DFT results

formula	case	method	remark	result
α-cristobalite SiO₂(101) slab bearing 4.9 single silanols (≡Si-OH) per square nanometer of surface	band of the O-H stretch of hydrogen-bonded OH bonded to Si (one mode per cell) at the reacting site after the step O-SiMe3* + AlCl3 → O-AlCl2* + SiMe3Cl (earlier: SiMe3(NMe2) binds at O-H and loses NMe2 as HNMe2), cell area 1.6 nm²	DFT (PBEsol)	not checked against measurements; the product may have lower forms	out-of-plane IR intensity per cell 300 km/mol
a single Mn adatom at a B step (with a triangular microfacet) of Pt(111)	-	transition-state theory on r2SCAN+rVV10 with PBEsol's prefactor	this method missed its lab check on barriers; the slab's magnetism may be an artefact	hop-over (roll-over) step-descent rate per path at 25 °C 16000 s⁻¹; hop-over (roll-over) step-descent rate per path at 100 °C 720000 s⁻¹; hop-over (roll-over) step-descent rate per path at 250 °C 5.4e+07 s⁻¹; hop-over (roll-over) step-descent rate per path at 400 °C 6e+08 s⁻¹